Calculated properties

DD-PBE0 predicts that Cl on O's site in amorphous InGaZnO4 of low density (4.75 g/cm³) (Fermi level at the conduction band minimum, against ½Cl2 and ½O2) (remark: a learned potential made the glass; not checked against measurements) has a site-to-site standard deviation of the formation energy in charge state +1 of 0.44 eV.